First-principles data

r2SCAN+U+rVV10 shifted to the HSE06 gap gives C8H14CoO12 [P-1, No. 2] a refractive index at long wavelengths of 1.69, an electronic permittivity of 2.86, a refractive index at 589 nm of 1.73, a birefringence at long wavelengths of 0.413, a birefringence at 589 nm of 0.474 and a Abbe number of 22.

r²SCAN gives CuCmO2 [R-3m, No. 166] a volume of 16.8 Å³ per atom.

r²SCAN gives ScPd2Si3 [C2/m, No. 12] a plasma frequency of 3.83 eV, a rms Fermi velocity of 4.54 ×10⁵ m/s, a resistivity times mean free path of 16.4 ×10⁻¹⁶ Ω m², a lowest plasma frequency of 2.74 eV, a highest plasma frequency of 4.35 eV and a resistivity times mean free path along best axis of 13.0 ×10⁻¹⁶ Ω m².

r2SCAN+U shifted to the HSE06 gap predicts that Ba2MnTaO6 [Pnma] has a refractive index at long wavelengths of 2.18, an electronic permittivity of 4.75, a refractive index at 589 nm of 2.28, a birefringence at long wavelengths of 0.027, a birefringence at 589 nm of 0.042 and a Abbe number of 11.

r²SCAN predicts that Nb3NiAl3Ge2 [P-62m, No. 189] (remark: metallic, and in good metals electrons carry most of the heat) has a bulk over shear modulus of 2.22, a longitudinal sound speed of 6.28 km/s, a transverse sound speed of 3.33 km/s, a mean sound speed of 3.72 km/s, a Debye temperature of 448 K and a minimum lattice thermal conductivity of 1.2 W/(m K).

r²SCAN predicts that rock-salt AgF [Fm-3m, No. 225] has a formation energy of -1.14 eV per atom. When AgF (Fm-3m) is measured, the formation enthalpy is -48.5 kcal/mol (NaCl type, 298 K).

r²SCAN gives TbPdIn [P-62m, No. 189] a plasma frequency of 3.73 eV, a rms Fermi velocity of 3.54 ×10⁵ m/s, a resistivity times mean free path of 16.1 ×10⁻¹⁶ Ω m², a lowest plasma frequency of 2.93 eV, a highest plasma frequency of 4.97 eV and a resistivity times mean free path along best axis of 9.66 ×10⁻¹⁶ Ω m².

r²SCAN gives FeH3 [Pm-3m] an electrons per atom (filled shells, Fe 3d) of 6.8, a band centre from the Fermi level (filled shells, Fe 3d) of -2.90 eV, an electrons per atom (filled shells, H 1s) of 1.1 and a band centre from the Fermi level (filled shells, H 1s) of -6.66 eV.

r²SCAN predicts that recoil-free γ-ray resonance absorption by tin-119 in La3Ni8Sn [R3m, No. 160] has an isomer shift against CaSnO3 or SnO2 (Sn) of 1.96 mm/s, a quadrupole splitting (Sn) of -0.05 mm/s, a field gradient Vzz (Sn) of 0.66 ×10²¹ V/m² and a field gradient's asymmetry (Sn) of 0.00.

r²SCAN gives Tl4V2O7 [P-3m1] an elastic constant (C11) of 59.0 GPa, an elastic constant (C12) of 35.9 GPa, an elastic constant (C13) of 19.5 GPa, an elastic constant (C33) of 63.5 GPa, an elastic constant (C44) of 14.1 GPa and an elastic constant (C14) of 2.3 GPa.

HSE gives Li3FeV(PO4)2(OH)2 [P1, No. 1] a theoretical least direct gap of 2.18 eV.

r2SCAN+rVV10 gives MgAs2Te4 [R-3m, No. 166] a mean Bader charge (Mg) of 1.62 e, a mean Bader charge (As) of 0.26 e and a mean Bader charge (Te) of -0.53 e.